1. inverse Heusler Fe2CoGe: DFT (PBEsol) C44 135.9 GPa, largest atomic spin magnetic moment 2.620 Bohr magnetons, ν_VRH 0.331
2. IrNiCuAl, (110) film, about 8 Å thick, with Pt for the outermost Al: hybrid DFT (HSE06) mean density of states in a window of roughly ±0.2 eV centred on EF 0.521 states/eV per atom
3. Bi3InS6 (space group P21/m): DFT (r2SCAN) (remark: doubtful: it includes the strain energy of another functional's geometry) ΔHf -0.47 eV per atom
4. Na4GaI5 (space group C2/m), (100) surface, 13.1 Å film: HISS ionization energy 5.78 eV
5. LaAgGeTe3 (space group No. 11), neutral tellurium antisite on the germanium site (Te_{Ge}), 24-atom cell: hybrid DFT (HSE06) calculated largest energy gap near the Fermi level 0.685 eV, calculated HOMO-LUMO energy gap ΔEHL 0.685 eV
6. CrPd12Bi3 (space group No. 123): DFT (r2SCAN) unit cell dimension a 4.055 angstrom, lattice parameter c 16.19 angstrom
7. copper cobalt germanium sulfide (space group No. 121), zinc dopant on a copper site (Zn_{Cu}), 1 in 8: DFT (r2SCAN) (remark: not the ground state) total spin magnetic moment of the cell 11 Bohr magnetons, largest atomic spin magnetic moment 2.211 Bohr magnetons
8. CaPtCuGa2 (space group No. 119), (100) facet, 8.2 Å film: hybrid DFT (HSE06) mean density of states in a window of roughly ±0.2 eV centred on EF 0.326 states/eV per atom
9. In4Bi2SeS (space group No. 22): BEEF-vdW (remark: doubtful: it includes the strain energy of another functional's geometry) ΔE_mix vs. I41/amd In2BiSe and I41/amd In2BiS 1.507 meV per atom
10. BaZn2Al5 (space group Immm), (010) surface, 11.0 Å film: vdW-DF2 work function φ 4.18 eV
11. delta-tungsten mononitride (space group No. 187), magnesium dopant on a tungsten site (Mg_{W}), 1 in 18: MS1 mean density of states in a window of roughly ±0.4 eV centred on EF 0.451 states/eV per atom
12. InGa3N2As2 (space group No. 156), (11-20) facet, 3.6 Å film: HSE03 electron affinity 3.33 eV